First-principles data

When ferroelectric orthorhombic (Pca2_1) Hf0.5Zr0.5O2(001) sandwiched between RuAl(110) electrodes under short-circuit conditions (8 cation planes thick, ordered alloy, CsCl-type RuAl strained to fit the film, abrupt single-domain model, polarization counted from cubic fluorite, with 1/2 O added and 1/2 H added for each outermost cation at its top interface, polarized toward the top interface) is calculated with TASK on r2SCAN+rVV10 geometries (remark: not checked against measurements), the electric field in the film perpendicular to the interfaces (positive in the polarisation direction) is 1.1 MV/cm.
When a ferroelectric Pca2_1 Hf0.5Zr0.5O2(001) film sandwiched between Ta-terminated TaN(111) electrodes under short-circuit conditions (8 cation planes thick, ordered alloy, rock-salt TaN strained to fit the film, abrupt single-domain model, polarization counted from cubic fluorite, with 1/2 N added for each outermost cation at its top interface, polarized toward the top interface) is calculated with LDA on r2SCAN+rVV10 geometries (remark: not checked against measurements; an electrode reconstructed; the film became distorted at an interface), the electric field in the film perpendicular to the interfaces (positive in the polarisation direction) is -0.8 MV/cm.
We ran r2SCAN+rVV10 on a shorted capacitor of polar (Pca21) Hf0.5Zr0.5O2 (001) on Ti-ended TiN(111) and under RuAl(110) (8 cation planes thick, ordered alloy, rock-salt TiN and CsCl-type RuAl strained to fit the film, abrupt single-domain model, polarization counted from cubic fluorite, polarized away from the top interface) (remark: not checked against measurements; the film became distorted at an interface) and found that its electric field in the film perpendicular to the interfaces (positive in the polarisation direction) is -6.5 MV/cm.
We ran RPBE on r2SCAN+rVV10 geometries on (0001)-oriented wurtzite Al0.67Sc0.33N between short-circuited titanium-terminated TiN(111) electrodes (8 cation planes thick, ordered alloy with zigzag chains of the rarer cation, rock-salt TiN strained to fit the film, abrupt single-domain model, with Ta in place of the metal of the electrode's first plane at its top interface, polarized toward the top interface) (remark: not checked against measurements; the electrode is strained by up to 5.6%) and found that its electric field in the film perpendicular to the interfaces (positive in the polarisation direction) is 4.8 MV/cm.
When a ferroelectric Pca2_1 Hf0.5Zr0.5O2(001) film sandwiched between O-terminated RuO2(100) electrodes under short-circuit conditions (8 cation planes thick, ordered alloy, rutile RuO2 strained to fit the film, abrupt single-domain model, polarization counted from cubic fluorite, with 1 O removed for each outermost cation at its top interface, polarized away from the top interface) is calculated with PBEsol on r2SCAN+rVV10 geometries (remark: not checked against measurements; an electrode reconstructed; sensitive to spin), the electric field in the film perpendicular to the interfaces (positive in the polarisation direction) is -2.3 MV/cm.
When (0001)-oriented wurtzite AlN between short-circuited titanium-terminated TiN(111) electrodes (8 cation planes thick, rock-salt TiN strained to fit the film, abrupt single-domain model, with 1 N added for each outermost cation at its top interface, polarized away from the top interface) is calculated with LDA on r2SCAN+rVV10 geometries (remark: not checked against measurements; an electrode reconstructed), the electric field in the film perpendicular to the interfaces (positive in the polarisation direction) is -6.7 MV/cm.
When a shorted capacitor of tetragonal (P4mm) PbZr0.5Ti0.5O3 (001) between Pd(001) electrodes (16 cation planes thick, ending in (Zr,Ti)O2 below and PbO above, ordered alloy, fcc Pd strained to fit the film, single domain, polarized away from the top interface) is calculated with RPBE on r2SCAN+rVV10 geometries (remark: not checked against measurements; an interface reacted), the electric field in the film perpendicular to the interfaces (positive in the polarisation direction) is -3.8 MV/cm.
We ran LDA on r2SCAN+rVV10 geometries on a shorted VN/KNbO3/VN ferroelectric capacitor (tetragonal P4mm film, all layers (001)-oriented) (17 cation planes thick, ending in KO, rock-salt VN strained to fit the film, started as one domain, polarity named as it started) (remark: not checked against measurements; the film split into two opposed domains, so its polarization and field are only means; carriers spilled into the film in r2SCAN+rVV10, so barriers and fields reflect a pinned band edge, not the interface; rough, as the potential in the film isn't linear) and found that its electric field in the film perpendicular to the interfaces (positive in the polarisation direction) is -0.1 MV/cm.
When a ferroelectric Pca2_1 HfO2(111) film sandwiched between Ru(0001) electrodes under short-circuit conditions (6 cation planes thick, hcp Ru strained to fit the film, abrupt single-domain model, polarization counted from cubic fluorite, with 1 O removed for each outermost cation at its top interface, polarized toward the top interface) is calculated with RPBE on r2SCAN+rVV10 geometries (remark: not checked against measurements), the electric field in the film perpendicular to the interfaces (positive in the polarisation direction) is -2.3 MV/cm.
We ran TASK on r2SCAN+rVV10 geometries on a shorted capacitor of polar (Pca21) HfO2 (001) between Ti-ended TiB2(0001) electrodes (8 cation planes thick, AlB2-type TiB2 strained to fit the film, abrupt single-domain model, polarization counted from cubic fluorite) (remark: not checked against measurements) and found that its electric field in the film perpendicular to the interfaces (positive in the polarisation direction) is -3.5 MV/cm.
When a ferroelectric Pca2_1 Hf0.5Zr0.5O2(001) film sandwiched between W(110) electrodes under short-circuit conditions (8 cation planes thick, ordered alloy, bcc W strained to fit the film, single domain, polarization counted from cubic fluorite, with Sn in place of all the outermost cations at its top interface, polarized away from the top interface) is calculated with LDA on r2SCAN+rVV10 geometries (remark: not checked against measurements; an interface reacted), the electric field in the film perpendicular to the interfaces (positive in the polarisation direction) is -1.6 MV/cm.
When a shorted capacitor of tetragonal (P4mm) PbZr0.5Ti0.5O3 (001) between TiN(001) electrodes (17 cation planes thick, ending in PbO, ordered alloy, rock-salt TiN strained to fit the film, abrupt single-domain model) is calculated with LDA on r2SCAN+rVV10 geometries (remark: not checked against measurements; the electrode is strained by up to 5.5%; sensitive to spin; a band edge is near the Fermi level in r2SCAN+rVV10, so carriers may spill into the film), the electric field in the film perpendicular to the interfaces (positive in the polarisation direction) is 1.1 MV/cm.
We ran PBEsol in Quantum ESPRESSO on r2SCAN+rVV10 geometries on tetragonal (P4mm) BaTiO3(001) sandwiched between short-circuited Rh(001) electrodes (17 cation planes thick, ending in TiO2, fcc Rh strained to fit the film, abrupt single-domain model) (remark: not checked against measurements; carriers spilled into the film in r2SCAN+rVV10, so barriers and fields reflect a pinned band edge, not the interface) and found that its electric field in the film perpendicular to the interfaces (positive in the polarisation direction) is -1.7 MV/cm.
We ran r2SCAN+rVV10 on a wurtzite-phase Al0.67Sc0.33N(0001) layer between two platinum (111) contacts held at the same potential (8 cation planes thick, ordered alloy with zigzag chains of the rarer cation, fcc Pt strained to fit the film, abrupt single-domain model, with Al in place of the metal of the electrode's first plane at its top interface, polarized away from the top interface) (remark: not checked against measurements; an electrode reconstructed) and found that its electric field in the film perpendicular to the interfaces (positive in the polarisation direction) is 0.2 MV/cm.
We ran TASK on r2SCAN+rVV10 geometries on a ferroelectric Pca2_1 Hf0.5Zr0.5O2(001) film sandwiched between Mo(110) electrodes under short-circuit conditions (8 cation planes thick, ordered alloy, bcc Mo strained to fit the film, abrupt single-domain model, polarization counted from cubic fluorite, with 1/2 O added and 1/2 H added for each outermost cation at its top interface, polarized toward the top interface) (remark: not checked against measurements) and found that its electric field in the film perpendicular to the interfaces (positive in the polarisation direction) is -0.4 MV/cm.
We ran r2SCAN+rVV10 on (0001)-oriented wurtzite Zn0.67Mg0.33O between short-circuited rhodium-terminated RhAl(001) electrodes (8 cation planes thick, ordered alloy with zigzag chains of the rarer cation, CsCl-type RhAl strained to fit the film, abrupt single-domain model) (remark: not checked against measurements; the electrode is strained by up to 5.8%) and found that its electric field in the film perpendicular to the interfaces (positive in the polarisation direction) is 1.2 MV/cm.